| compound | space group | theory | net magnetization [μB per atom] |
|---|---|---|---|
| Y3Mg2Zr2 | Cmmm | r²SCAN | 0.00 |
| Na3Sc3VO8 | R-3m | r²SCAN+U | 0.07 |
| ScHfCo2 | P4/mmm | r²SCAN | 0.28 |
| Tl2CoGeO6 | R3 | r²SCAN+U | 0.00 |